First-principles data

formula & system & method & remark & result \\
\hline
amorphous InGaZnO₄ with a low mass density of 4.75 g cm⁻³ & O atom (bonded to 1 In, 1 Ga and 1 Zn; 2.00 Å from the defect) at interstitial H (charge +1; as a hydroxyl; nearest metals In at 2.6 Å, In at 2.6 Å, Zn at 2.8 Å, In at 2.8 Å and Zn at 3.0 Å) & r2SCAN & such values missed their lab check; a learned potential made the glass & quadrupole coupling C_Q of ¹⁷O 3.88 MHz; field-gradient asymmetry η 0.33 \\
amorphous indium gallium oxide with an atomic In:Ga ratio of 1:2 & O atom (bonded to 3 Ga; 3.09 Å from the defect) at interstitial H (charge -1; as a hydroxyl; nearest metals Ga at 2.3 Å, Ga at 2.6 Å, Ga at 2.7 Å, In at 2.8 Å and Ga at 3.1 Å) & LAK on r²SCAN geometries & such values missed their lab check; a learned potential made the glass; metals trap two of the electrons, and in HSE06 such forms are almost never as stable as charge +1; includes a lasting rearrangement of the glass & quadrupole coupling C_Q of ¹⁷O 3.83 MHz \\
amorphous InGaZnO_x (In/Ga/Zn molar ratio 1/1/2) & O atom (bonded to 2 Ga; to 3 Ga without the defect; 1.70 Å from the defect) at interstitial H (charge -1; as a hydroxyl; nearest metals Zn at 2.3 Å, Zn at 2.4 Å, In at 2.5 Å, Ga at 2.6 Å and Ga at 2.8 Å) & r2SCAN & such values missed their lab check; a learned potential made the glass; it may ionize in a larger cell; metals trap two of the electrons, and in HSE06 such forms are almost never as stable as charge +1 & quadrupole coupling C_Q of ¹⁷O -4.51 MHz; field-gradient asymmetry η 0.49 \\